crystal  symmetry  case  functional  remark  result  experimental value
(11-20)-oriented Mg2ZnO3 surface  #164  6.0 Å slab  PBEsol  -  calculated smallest direct gap 1.353 eV  -
CoCuAl2  #26  -  PBE  -  E_form -0.32 eV per atom  -
In2GaAlSe6  #8  -  LDA  doubtful: it includes the strain energy of another functional's geometry  E_form -0.54 eV per atom  -
selenium (Se)  #5  -  revPBE+D3(BJ)  -  G_Hill 26.24 GPa; modulus of elasticity (Hill average) 62.95 GPa; Poisson's ratio (Voigt–Reuss–Hill average) 0.200  Se (amorphous): Young's modulus 9.86 GPa (ultrasonic sound velocity), Poisson's ratio 0.329 (glass); Se (gray, P3121): shear modulus 6.46 GPa